Compound & Space group & System & Theory & Average volume per atom [Å^3/atom] \\
\hline
Rh$_2$Si$_2$Y & I4/mmm & at 4 GPa & MACE-MPA-0 (machine-learned potential) & 16.1 \\
AgO2 & Cmcm & - & PBE+D3(BJ) & 12.0 \\